Computed values

amorphous SiO2 with 4.1 OH per 100 Å² of surface, bis(ethylcyclopentadienyl)ruthenium adsorbed on a full inhibitor layer of trimethoxy(propyl)silane (bound by Si(nPr)(OMe)3 + H* → SiC5H13O2* + CH4O; 2.8 per nm²), 1.45 nm² supercell | r²SCAN+rVV10 (remark: one patch of a glass that a learned potential made; the slab has a lower form) | shortest distance from the molecule's H to an inhibitor's O 2.31 Å | height of the precursor's Ru above the undisturbed layer's top heavy atom 2.7 Å | net Bader charge of the adsorbed molecule 0.01 e
a-Si3N4 surface bearing 4.3 NH2 groups and 4.3 NH groups per nm², bis(cyclopentadienyl)dihydridomolybdenum adsorbed on a full inhibitor layer of acetylacetone (enol) (bound by Hacac + NH2* → C5H7O2* + NH3; 3.4 per nm²), 1.16 nm² supercell | r²SCAN+rVV10 (remark: one patch of a glass that a learned potential made; the slab has a lower form) | shortest distance from the molecule's H to an inhibitor's O 2.38 Å | height of the precursor's Mo above the undisturbed layer's top heavy atom 2.5 Å | net Bader charge of the adsorbed molecule 0.00 e
amorphous HfO2 with 6.7 OH per nm², tricarbonyl(trimethylenemethane)ruthenium adsorbed on a full inhibitor layer of trimethoxy(propyl)silane (bound by Si(nPr)(OMe)3 + H* → SiC5H13O2* + CH4O; 2.5 per nm²), 1.19 nm² cell | r²SCAN+rVV10 (remark: one patch of a glass that a learned potential made) | shortest distance from the molecule's H to an inhibitor's O 2.36 Å | height of the precursor's Ru above the undisturbed layer's top heavy atom 1.5 Å | net Bader charge of the adsorbed molecule -0.01 e